DFT results

HfZrO4 in Pc, No. 7, C_O center, polar orthorhombic phase, Hf and Zr in alternate (001) planes, charge -1, spin 1/2, on the O site with 2 Hf and 2 Zr at a mean 2.19 Å, about C1 symmetry, nucleus: Hf with 7 O at 2.04 to 2.25 Å, 4.23 Å from the atom with the most spin by hybrid DFT (HSE06) (remark: this charge is never the stable one; the isotropic part lacks core polarization) -> ¹⁷⁷Hf HFC principal value Aii (lowest in magnitude) 8.95 MHz, ¹⁷⁷Hf principal hyperfine coupling constant (middle by magnitude) 9.46 MHz, ¹⁷⁷Hf HFC principal value Aii (greatest in magnitude) 11.0 MHz
monoclinic HfO2, S_O center, charge +3, spin 1/2, on the O site with 3 Hf at a mean 2.08 Å, about C1 symmetry, nucleus: Hf with 6 O at 2.01 to 2.29 Å and 1 S at 2.49 Å, 2.49 Å from the atom with the most spin by hybrid DFT (HSE06) (remark: this charge is never the stable one; the isotropic part lacks core polarization) -> ¹⁷⁷Hf HFC principal value Aii (lowest in magnitude) -7.33 MHz, ¹⁷⁷Hf principal hyperfine coupling constant (middle by magnitude) -8.97 MHz, ¹⁷⁷Hf HFC principal value Aii (greatest in magnitude) -10.9 MHz
HfSiO4 in I41/amd, N on O's site, charge 0, spin 1/2, about Cs symmetry, nucleus: Hf with 7 O at 2.11 to 2.31 Å and 1 N at 2.27 Å, 2.27 Å from the atom with the most spin by hybrid DFT (HSE06) (remark: the isotropic part lacks core polarization) -> ¹⁷⁷Hf HFC principal value Aii (lowest in magnitude) -16.3 MHz, ¹⁷⁷Hf principal hyperfine coupling constant (middle by magnitude) -16.6 MHz, ¹⁷⁷Hf HFC principal value Aii (greatest in magnitude) -18.2 MHz